| Compound | Symmetry | System | Functional | Remark | Result |
|---|---|---|---|---|---|
| tungsten vanadium telluride (WVTe4) | - | nanosheet, on the lattice of WMoTe4 | LDA | doubtful | work function φ 5.07 eV |
| manganese nickel oxide (MnNi5O8) | #216 | - | r²SCAN | - | net spin moment 0.93 Bohr magnetons per atom |
| vanadium platinum telluride (VPtTe4) | #10 | +6.75% shear strain between [100] and [010] | PBE+D3(BJ) | - | net spin moment 0.27 Bohr magnetons per atom |
| HfVMo2 | P2/m | - | PBE | - | electronic DOS in a window of about ±0.2 eV centered on the Fermi energy 1.147 states/eV per atom; mean Fermi speed 3.771 10⁵ m/s |
| CuAu-I Ga0.5Al0.5As | - | +2% uniaxial strain along [001] | PET-OMat-S (machine-learned potential) | - | E_strain 2.087 meV per atom; uniaxial stress (tension positive) 1.483 GPa |
| Ga3Al5Te4Se4 | - | nanosheet, -1.6% biaxial strain in its plane | HSE06@PBE | - | theoretical direct band gap 1.741 eV |
| berlinite (AlPO4) | P3121 | -0.8% biaxial strain in the (11-20) plane | PBEsol+D3(BJ) | - | theoretical direct band gap 5.873 eV |
| cadmium selenate (CdSeO4) | #63 | +1.5% uniaxial strain along [100] | PBE | - | electron band mass 0.36 m_e |